* Mn<sub>2</sub>FeCoNi<sub>12</sub> (I4/mmm): LDA (VWN) (remark: doubtful: it includes the strain energy of another functional's geometry) ΔH<sub>mix</sub> relative to MnCoNi<sub>6</sub> (P4/mmm) and MnFeNi<sub>6</sub> (P4/mmm) 2.452 meV atom⁻¹
* ReSSe (P-3m1), sheet, 1 layer: PBEsol (remark: doubtful) workfunction 4.06 eV
* Al6N5P (P3m1), neutral Al vacancy (site 1 of 6), 36-atom cell, from the pure elements: r²SCAN+rVV10 (remark: doubtful: it includes the strain energy of another functional's geometry) ΔE<sub>f</sub> 6.43 eV
* YNbO4 (P21), (100) surface, 15.3 Å film: PBE (remark: doubtful: it includes the strain energy of another functional's geometry) γ<sub>surf</sub> 0.92 J m⁻²
* In3AsSb2 (P-3m1), (10-10) surface, 10.6 Å film: r2SCAN workfunction 4.37 eV
* TaZrCu (I4mm), neutral Ta<sub>Zr</sub> defect, 27-atom cell, from the pure elements: PBEsol ΔE<sub>f</sub> 0.31 eV
* WSSe (P-3m1), two-dimensional crystal, 2 layers: HSE06@PBE conduction band minimum below the vacuum level 3.11 eV
* MgCaO<sub>2</sub>(10-10) (R-3m), 3.7 Å film: PBEsol theoretical electronic band gap 2.48 eV
* MoNiSi (F-43m), Co<sub>Ni</sub> defect, 25% Co: r2SCAN N(E) within ~0.4 eV of E<sub>F</sub> 0.660 states/eV per atom, spin polarization near E<sub>F</sub> 58.05 %, cell spin magnetic moment 6.746 μ_B, max. atomic spin moment m<sub>s</sub> 1.113 μ_B
* palladium ditelluride(001) (Pa-3), 10.0 Å film: PBE γ<sub>surf</sub> 0.25 J m⁻²
* MoSSe (Cm): r²SCAN+D3(BJ) hole effective mass (harmonic mean over directions) 0.830 mₑ
* iron diarsenide (Pnnm), S<sub>As</sub> defect, 1 in 16: PBE cell spin magnetic moment 0.983 μ_B, max. atomic spin moment m<sub>s</sub> 0.442 μ_B